Simulation summary

formula	symmetry	system	functional	remark	average outward displacement of the defect's nearest neighbors [Å]	max. displacement of host atoms [Å]
Y<sub>2</sub>RhSi<sub>2</sub>	C2/m, No. 12	neutral silicon monovacancy (next to 3 Rh, 1 Si and 5 Y), simulation box of 30 atoms	r²SCAN	-	0.034	0.365
Sn<sub>2</sub>Ge<sub>5</sub>Si	Pmm2, No. 25	neutral germanium monovacancy (site 3 of 5), simulation box of 32 atoms	r²SCAN	-	-0.264	0.369
Ni6AlTe2	Cm	neutral Ni-on-Te antisite (5-fold site), 36-atom cell	r²SCAN	-	-0.038	0.130
Y3Ni7Ge4	C2/m	neutral Ni-on-Ge antisite (6-fold site), 28-atom cell	r²SCAN	-	0.006	0.161
RhNiCu<sub>2</sub>Al<sub>4</sub>	Amm2, No. 38	neutral aluminum monovacancy (site 2 of 2), simulation box of 32 atoms	r²SCAN	-	-0.041	0.189
Ca<sub>2</sub>YAgSe<sub>4</sub>	P2/m, No. 10	neutral silver on the calcium site (site 1 of 2), simulation box of 32 atoms	GGA-PBEsol	-	0.004	0.160
Ta<sub>7</sub>W<sub>5</sub>	Cmmm, No. 65	neutral tantalum on the tungsten site (next to 8 Ta), simulation box of 24 atoms	r²SCAN	-	0.025	0.026
Zn<sub>8</sub>S<sub>5</sub>Te<sub>3</sub>	Cm, No. 8	neutral sulfur monovacancy (site 4 of 5), simulation box of 32 atoms	HSE	-	0.061	0.677
SnGe<sub>3</sub>Si<sub>6</sub>	Cm, No. 8	neutral silicon monovacancy (site 4 of 6), simulation box of 30 atoms	r²SCAN	-	-0.192	0.250
Fe<sub>2</sub>Si<sub>3</sub>	P-3m1, No. 164	neutral silicon monovacancy (6-fold site), simulation box of 30 atoms	r²SCAN	-	-0.094	0.095
Si7GeSn6	Imm2	neutral Sn vacancy (site 5 of 6), 28-atom cell	r²SCAN	-	-0.799	2.589
NaY<sub>2</sub>AgSe<sub>4</sub>	P2/m, No. 10	neutral silver monovacancy, simulation box of 32 atoms	r²SCAN	-	0.056	0.070
Be17Zr2	R-3m	neutral Zr vacancy, 38-atom cell	r²SCAN	-	-0.006	0.086
Ba<sub>3</sub>NbTi<sub>2</sub>O<sub>9</sub>	P-3m1, No. 164	neutral titanium monovacancy, simulation box of 30 atoms	r²SCAN	-	0.175	0.205
RhPdZnGa	P4mm, No. 99	neutral rhodium on the palladium site, simulation box of 32 atoms	r²SCAN	-	-0.009	0.044
In<sub>2</sub>GaAlSb<sub>4</sub>	P-4m2, No. 115	neutral aluminum on the gallium site, simulation box of 32 atoms	r²SCAN	-	0.007	0.008
ScAl<sub>4</sub>N<sub>5</sub>	I-4m2, No. 119	neutral scandium monovacancy, simulation box of 50 atoms	HSE	-	0.118	0.157
Ti<sub>6</sub>CuZn	P4/mmm, No. 123	neutral titanium monovacancy (next to 8 Ti and 4 Zn), simulation box of 32 atoms	r²SCAN	-	-0.027	0.056
Ti<sub>4</sub>SbN<sub>2</sub>S	P-6m2, No. 187	neutral antimony monovacancy, simulation box of 32 atoms	r²SCAN	-	0.011	0.029
FeNi<sub>3</sub>S<sub>4</sub>	P-43m, No. 215	neutral iron monovacancy, simulation box of 32 atoms	r²SCAN	doubtful	-0.183	0.183
BaLaO	P4/nmm	neutral O vacancy, 24-atom cell	r²SCAN	-	0.072	0.072
Cu3AsSe4	Pmn21	neutral Cu vacancy (site 1 of 2), 32-atom cell	r²SCAN	-	-0.047	0.143
IrGe2	C2/m	neutral Ge vacancy (4-fold site), 36-atom cell	r²SCAN	-	0.141	0.251
Mg2VO3	C2/m	neutral O vacancy (next to 3 Mg and 3 V), 48-atom cell	GGA-PBEsol	-	-0.081	0.279
TiSn<sub>3</sub>S<sub>4</sub>Se<sub>4</sub>	Pm, No. 6	neutral sulfur monovacancy (site 1 of 4), simulation box of 24 atoms	r2SCAN+D3(BJ)	-	0.033	0.566
Sr<sub>3</sub>In<sub>2</sub>As<sub>4</sub>	C2/m, No. 12	neutral strontium monovacancy (5-fold site), simulation box of 27 atoms	r²SCAN	-	0.008	0.119
LaCoIn<sub>5</sub>	P4/mmm, No. 123	neutral lanthanum on the indium site (12-fold site), simulation box of 28 atoms	r²SCAN	-	0.026	0.085
Ni<sub>6</sub>BSi<sub>2</sub>	P31m, No. 157	neutral silicon monovacancy, simulation box of 27 atoms	r²SCAN	-	0.016	0.255
La2Pd4Ge3As	P4mm	neutral La vacancy (next to 4 As, 4 Ge and 8 Pd), 30-atom cell	r²SCAN	-	-0.007	0.031
V<sub>2</sub>W	Fd-3m, No. 227	neutral vanadium monovacancy, simulation box of 24 atoms	r²SCAN	-	-0.194	0.224
Co<sub>8</sub>Cu	I4/mmm, No. 139	neutral cobalt monovacancy (next to 10 Co and 2 Cu), simulation box of 27 atoms	r²SCAN	-	-0.015	0.066
SbVO<sub>4</sub>	I4<sub>1</sub>md, No. 109	neutral oxygen monovacancy (next to 1 Sb and 2 V), simulation box of 24 atoms	r²SCAN	-	-0.008	0.313